Calculated properties

| Compound | Symmetry | System | measured | Theory | Result |
|---|---|---|---|---|---|
| AlGa2N4Y | Pm, monoclinic | ε_biax = +1.6% in the (001) plane, all other strains zero | - | HSE06@PBE | calculated smallest direct gap 2.887 eV |
| NbSe8Sn3 | P-6m2, hexagonal | - | - | PBE+D3(BJ) | lattice constant a 3.713 Å; lattice constant c 23.49 Å; density 6.399 g/cm³; mean distance to the nearest neighbour 2.737 Å; shortest distance from Se to its first shell of neighbours 2.653 Å; longest distance from Se to its first shell of neighbours 2.783 Å |
| GaInO6Y2 | P-6m2, hexagonal | at p = 3 GPa | - | revPBE | volume 13.6 Å³/atom |
| Bi2Ga2GeTe7 | P3m1, trigonal | - | - | LDA | volume 27.8 Å³/atom |
| GaS | - | freestanding sheet | - | r2SCAN+SOC | ionization energy 6.42 eV |
| Pb5SiC2 | P3m1 | +1.5% biaxial strain in the (0001) plane | - | SevenNet-0 (machine-learned potential) | energy relative to the unstrained cell 2.759 meV/atom; mean in-plane stress, positive in tension 1.160 GPa |
| B2 CuPd | - | - | a = 2.96 Å (β, cP2) | PBEsol | lattice constant a 2.963 Å; density 10.85 g/cm³; mean distance to the nearest neighbour 2.566 Å; shortest distance from Pd to its first shell of neighbours 2.566 Å; longest distance from Pd to its first shell of neighbours 2.566 Å |
| Hf4N5Zr | R-3m, rhombohedral | - | - | PET-MAD-S 1.6 (machine-learned potential) | elastic constant C44 177.3 GPa; Poisson's ratio (Hill average) 0.255; longitudinal speed of sound in a polycrystal 5.670 km/s; transverse speed of sound in a polycrystal 3.249 km/s; elastic Debye temperature 472.9 K |
| CuFeOS | P4/nmm, tetragonal | - | - | rev-vdW-DF2 | density of states within about 0.2 eV of the Fermi level 1.117 states/eV per atom; spin polarisation near the Fermi level -9.47 %; largest spin moment on one atom 3.351 μB |
| B2 AgMg | - | - | - | PW91 | density of states within about 0.2 eV of the Fermi level 0.287 states/eV per atom; mean Fermi velocity 12.64 10⁵ m/s |
| Pt3Cd | Pm-3m | - | - | PBEsol | volume 15.8 Å³/atom |
| Be2ClLuN2 | P-6m2, hexagonal | - | - | PBE | mean electronic relative permittivity 6.162; long-wavelength refractive index (mean over directions) 2.482 |
| Ag3Al5Cu4 | Cmm2, orthorhombic | - | - | PBEsol | lattice constant a 4.830 Å; lattice constant b 8.422 Å; lattice constant c 8.762 Å; density 6.641 g/cm³; mean distance to the nearest neighbour 2.524 Å; shortest distance from Al to its first shell of neighbours 2.470 Å |
| I2Li4Se2Sr | P4/mmm, tetragonal | - | - | LDA (VWN) | hole mass (harmonic mean over directions) 0.648 m_e |
| PbSe2Zn | P3m1, trigonal | - | - | optB88-vdW | energy of formation -0.52 eV/atom |
| PbSiCTe | R3m | at 3 GPa | - | r2SCAN+rVV10 | lattice constant a 3.736 Å; lattice constant c 24.06 Å; density 6.422 g/cm³; mean distance to the nearest neighbour 2.111 Å; shortest distance from Pb to its first shell of neighbours 2.390 Å; longest distance from Pb to its first shell of neighbours 2.390 Å |
| CrKLaO3 | C2, monoclinic | +0.8% biaxial strain parallel to (001) | - | PBEsol | lattice constant a 5.309 Å; lattice constant b 12.48 Å; lattice constant c 3.568 Å; density 5.272 g/cm³; mean distance to the nearest neighbour 2.109 Å; shortest distance from Cr to its first shell of neighbours 1.927 Å |
| TaNbO5 | Pm | - | - | PBE | volume 14.1 Å³/atom |
| Bi2CoLi6 | P-62m, hexagonal | - | - | PBEsol | volume 18.6 Å³/atom |
| C2GeInRe6 | P4/mmm, tetragonal | - | - | PET-OMat-S (machine-learned potential) | lowest optical phonon at the zone centre (negative if imaginary) -118.1 cm⁻¹ |
| LaLuO2S | P3m1 | +1.5% biaxial strain in the (0001) plane, other dimensions held | - | SevenNet-l3i5 (machine-learned potential) | energy relative to the unstrained cell 5.215 meV/atom; mean in-plane stress, positive in tension 2.493 GPa |
| S3SeW2 | - | freestanding sheet, biaxial in-plane strain ε = -1% | - | PET-OMAD-S (machine-learned potential) | energy relative to the unstrained cell 3.294 meV/atom; mean in-plane stress, positive in tension -1.864 N/m |
| MgO4Y2 | I4/mmm, tetragonal | at p = 8 GPa | - | r2SCAN | change in volume -4.322 % |
| L21 GaMnNi2 | - | +4.5% biaxial strain parallel to (111) | - | PBEsol | volume 12.5 Å³/atom |